Simulation summary

Ti₅Si₃B in No. 193 was studied in r²SCAN, where its plasma frequency equals 2.97 eV, its rms Fermi velocity equals 2.53 ×10⁵ m/s, its resistivity times mean free path equals 15.7 ×10⁻¹⁶ Ω m², its lowest plasma frequency equals 2.39 eV, its highest plasma frequency equals 3.88 eV and its resistivity times mean free path along best axis equals 10.2 ×10⁻¹⁶ Ω m².

AuGe in No. 70 was studied in r²SCAN, where its plasma frequency equals 8.02 eV, its rms Fermi velocity equals 10.7 ×10⁵ m/s, its resistivity times mean free path equals 8.75 ×10⁻¹⁶ Ω m², its lowest plasma frequency equals 7.34 eV, its highest plasma frequency equals 8.51 eV and its resistivity times mean free path along best axis equals 7.85 ×10⁻¹⁶ Ω m².